Computed values

Within r2SCAN-D4//ωB97X-D3(BJ), the gas-phase reaction e + AuCl(PF3) → PF3⁺ + AuCl + 2e (remark: not checked against measurements) is found to have a thermodynamic threshold energy at 0 K of 13.67 eV.

wurtzite GaN with Sc on 16.7% of the cation sites ((0001) film at +3% biaxial strain, one quasi-random Ga40Sc8N48 cell) was studied in r2SCAN+rVV10 (remark: not checked against measurements), where its open-circuit LA velocity along c, vL^D equals 7.19 km s⁻¹.

HfO2 (polar orthorhombic, No. 29) doped with Lu and Nb on 6.25% and 6.25% of the cation sites respectively (fully relaxed Hf28Lu2Nb2O64 supercell, one special quasi-random structure) was studied in r2SCAN+rVV10 (remark: not checked against measurements), where its K_VRH equals 222 GPa and its shear modulus (Voigt–Reuss–Hill average) equals 117 GPa.

A full inhibitor layer of diethyl disulfide (bound by Et2S2 → 2 C2H5S*) on bare Ru(0001) (1.57 nm² cell, 2.5 molecules per nm²) was studied in r2SCAN+rVV10 (remark: this method missed its lab check on layers' densities and losses), where its total reaction energy of the layer divided by its number of molecules equals -4.99 eV and its reaction energy for returning the most weakly bound molecule to the layer equals -4.43 eV.

A (213) slab of titanium trialuminide (Al3Ti) in I4/mmm (outer planes as cut: Al/Al/Ti/Al at depths of 0.0/0.4/0.7/1.1 Å, axes: 3.8 × 3.8 × 8.6 Å) was studied in r2SCAN+rVV10//rev-vdW-DF2 (remark: not checked against measurements), where its E_vac − EF equals 4.09 eV.

Within rev-vdW-DF2, an ordered monolayer of the carboxylic acid C13H23F3O2 (R-COOH → RCOO* + ½ H2, R = 12,12,12-trifluorododecyl) on bare Mo(110) (4.09 molecules per nm², 2 per cell) (remark: this kind of calculation missed its lab check; a carboxylate has bent over, and binds through its carbon too) is found to have a SAM thickness (uncoated surface's top atom to molecules' top atom, H atoms excluded) of 14.2 angstrom.

Within r²SCAN, scandium interstitial in amorphous Si3N4 (net charge +3, mean of per-cell minimum-energy sites) (remark: this method missed its lab check; a learned potential made the glass; the guest binds to a flaw of the glass in some cells) is found to have a minimum interatomic distance to Sc of 2.01 angstrom.

Within HSE06 (relaxed in HSE06), interstitial H in amorphous In-Ga-Zn-O with an In:Ga:Zn atomic ratio of 5:1:3 (realization no. 6 of the 168-atom cell, electron chemical potential at the CBM, atomic reference ½H2) (remark: a learned potential made the glass; not checked against measurements) is found to have an E_form (q = +1, most stable site) of -1.36 eV, an energy of formation at the most favourable site (charge -1, only the hydride included at -1) of 1.00 eV and a formation energy of the charge -1 defect at its most stable site as an OH group with two electrons trapped alongside of 0.30 eV.

gaseous BMe2Br (name: bromodimethylborane) was studied in PBE0-D3(BJ)//ωB97X-D3(BJ), where its vertical ionization potential equals 10.05 eV and its adiabatic ionization energy (AIE) equals 9.87 eV.

Within harmonic transition-state theory on RPBE//rev-vdW-DF2, the splitting of surface-bound SiH3N(C(CH3)(NCH3))(CH3) into surface-bound SiH2N(C(CH3)(NCH3))(CH3) and one H adatom on the NiSi2(111) slab terminated by silicon (remark: it probably has a faster way to split) is found to have a log10(k_rev/s⁻¹) at 300 °C, per site at unit coverages of 4.7 and a common logarithm of the reaction probability per molecule striking the surface from the gas at 300 °C of -10.8.

rutile TiO2 with 1 B for Ti and 1 interstitial H in 8 formula units (lowest arrangement found, stress-free, space group P1, the ideal rutile cell's axes a ≤ b, single domain at 0 K and fixed strain) was studied in r2SCAN+rVV10 with PBEsol's Born charges and ε∞ (remark: this method missed its lab check; the cell is polar, so this may be a frozen ferroelectric's response; undoped rutile TiO2 comes out much too soft), where its effective k value along b over ±1 MV/cm equals 87.9, its polarisation response to a 1 MV/cm field along b, in the less polarisable sense equals 7.58 μC/cm2, its charged energy density for a b-axis field of 1 MV/cm with the dielectrically stiffer polarity equals 3.79 J/cm³, its induced polarization ΔP at E = 1 MV/cm in the more polarizable sense of b equals 7.81 μC/cm2 and its dielectric energy density at 1 MV/cm applied in the more easily polarised sense of the b axis equals 3.94 J/cm³.

As_Ba in tetragonal barium titanate (μi = μi(pure element) for every species) was studied in r2SCAN with HSE06 band edges (remark: the perfect host is probably unstable at 0 K; not checked against measurements), where its defect formation energy at mid-gap equals 4.71 eV and its most stable charge state with the Fermi level at midgap equals 1 e.